H-terminated Si(001)-(2×1) under −3.0% in-plane strain, reaction H* + H* → H2(g) (recombinative desorption) at the two atoms of one dimer (Si-H and Si-H), lateral cell area of 2.22 nm²; ωB97M-V//r2SCAN+rVV10 (remark: r2SCAN+rVV10 missed its lab check on barriers); activation energy barrier (E_a): 2.92 eV; activation energy of the reverse reaction starting from the adsorbed products: 0.68 eV
Si(001)-2×1 surface with a single subsurface Ge atom beneath the reactive site, otherwise clean, reaction GeH3* → GeH2* + H* (decomposition of an adsorbed fragment; the group's H moves to a surface Si atom that is two bonds from its site, and its Ge atom bonds to a surface Si atom that is three or more bonds from its site) at the two atoms of one dimer (Si-GeH3 and Si-H), lateral cell area of 2.36 nm²; r2SCAN+rVV10 (remark: this method missed its lab check on barriers; a lower path may exist; other bonds change too; the saddle covers only part of the step; the saddle may be that of another motion); activation energy barrier (E_a): 1.11 eV
amorphous form of AlF3, ligand transfer F* + SiCl2(CH3)2 → Cl* + SiFCl(CH3)2, which hands Cl to a top Al atom (originally bonded to 5 F), A = 1.39 nm² per surface cell; rev-vdW-DF2//r2SCAN+rVV10 (remark: r2SCAN+rVV10 missed its lab check on barriers; a higher saddle may lie on the way; one site of one small amorphous model; the barrier may be largely the molecule's release from another site); forward activation barrier starting from the adsorbed reactant: 1.28 eV; TS energy relative to separated reactants: 0.31 eV; E_a,rev (from the adsorbed products): 0.74 eV
clean germanium (001) surface with a 2×1 reconstruction, reaction GeCl2(g) → GeCl2* (addition to dangling bonds; the Ge atom bridges the two sites) at the two atoms of one dimer (bare Ge and bare Ge), lateral cell area of 2.56 nm²; r2SCAN+rVV10 (remark: this method missed its lab check on barriers; no saddle was found; the barrier from the intact adsorbed state is unknown); barrier height with respect to the start of the path: 0.00 eV
amorphous Si3N4 film surface with NH2 and NH site densities of 4.3 and 4.3 nm⁻², respectively, reaction NH2* + nPrCOOH → C4H7O2* + NH3 (nPrCOOH = butanoic acid), slab cell with a surface area of 1.16 nm²; optB88-vdW//r2SCAN+rVV10 (remark: r2SCAN+rVV10 missed its lab check on barriers; its edge-sharing tetrahedra may be unusually reactive; one patch of a glass that a learned potential made; the slab has a lower form); E_TS − E_IS, with the adsorbed state as initial state (IS): 0.88 eV; TS energy relative to separated reactants: -0.30 eV
noncrystalline SiO2 surface with 4.1 OH per 100 Å², etch step (*O)SiF3 + PF3(g) → *OPF2 + SiF4(g) (PF3 breaking the last Si-O back bond; once the site has reacted with 2 HF), Si site with initial Si-F bond lengths of 1.56, 1.57 and 1.57 Å and Si-O of 1.60 Å, cleavage of the 1.60 Å bond, 1.45 nm² surface cell; HSE06-D3(BJ)//r2SCAN+rVV10 with a ωB97M-V cluster correction (remark: r2SCAN+rVV10 missed its lab check on barriers; a higher saddle may lie on the way; one patch of a glass that a learned potential made; one site of one small amorphous model; the surface is metastable, as it has a lower form); E(TS) − E(adsorbed reactants): 1.80 eV; barrier height relative to the separated reactants: 1.46 eV; reverse barrier height measured from the adsorbed product state: 1.34 eV; overall barrier height (greatest energy of any state above any preceding one, desorption steps included): 1.80 eV
AlN(0001) surface terminated by NH2 on three quarters of the top Al and by NH3 on the remaining quarter, reaction Ru(PhEt)(Et-chd) → Ru(PhEt)* + Et-chd (Ru(PhEt)(Et-chd) = (1-ethyl-1,4-cyclohexadiene)(ethylbenzene)ruthenium), slab cell with a surface area of 1.00 nm²; optB88-vdW//r2SCAN+rVV10 (remark: r2SCAN+rVV10 missed its lab check on barriers; a lower path may exist; crowded by its periodic images; from a constrained structure, not a true saddle; the polar slab has an unscreened field); E_TS − E_IS, with the adsorbed state as initial state (IS): 2.11 eV
Ag(111) at zero adsorbate coverage, etch step HF(g) → F (on 1 Ag) + H (on 3 Ag) (HF breaking its H-F bond), A = 1.15 nm² per surface cell; RPBE//r2SCAN+rVV10 (remark: not checked against measurements); forward activation barrier starting from the adsorbed reactant: 1.46 eV; TS energy relative to separated reactants: 1.48 eV; activation barrier in the reverse direction: 0.40 eV